| Formula | Symmetry | Case | Functional | Remark | Result |
|---|---|---|---|---|---|
| Ti₂PdN (titanium palladium nitride) | R-3m, #166 | (11-20) facet, t_film = 7.3 Å | DFT (r2SCAN) | - | DOS near E_F (about ±0.2 eV) 0.694 states/eV per atom |
| Cu₂HgSiS₃Te | Cm, #8 | antimony replacing silicon, 1/4 substitution | SCAN+rVV10 | doubtful: it includes the strain energy of another functional's geometry | substitution energy E_sub 1.90 eV |